compound & space group & method & total magnetic moment per atom [μB per atom] \\
\hline
MoPt$_{3}$ & Pm$\bar{3}$m & r2SCAN & 0.5 \\
Eu2Ir3Pt & R-3m & r2SCAN+SOC & 2.1 \\